Computed values

perovskite BaTiO3 with 2 In for Ti and 1 O vacancy in 8 formula units, lowest arrangement found, stress-free, space group P1 by r2SCAN+rVV10 (remark: not checked against measurements) -> maximum deviation of oxygen from its ideal crystallographic position 0.30 Å